Computed values

[DFT (r2SCAN)] La2Cu3Ag (space group Fmmm): Vzz at the Ag nucleus = 11.5 ×10²¹ V/m², quadrupole asymmetry parameter for silver = 0.05
[r2SCAN+rVV10] Br₂I (space group P1̄): average Bader charge of I = 0.51 e, average Bader charge of Br = -0.26 e
[DFT (r2SCAN)] CaAu2ZnGa2 (space group P-3m1): L* (CIELAB colour) = 85, CIELAB a* = -3, CIE b* = 8, CIELAB chroma C* = 9
[DFT (r2SCAN)] AlZn₂Zr₃ (space group Cmmm): electron occupation of the 4d subshell per zirconium atom = 3.4, DOS-weighted average of E − EF over occupied Zr 4d states = -1.97 eV, electron occupation of the 3d subshell per zinc atom = 9.9, DOS-weighted average of E − EF over occupied Zn 3d states = -7.50 eV, electron occupation of the 3p subshell per aluminum atom = 2.5, DOS-weighted average of E − EF over occupied Al 3p states = -2.73 eV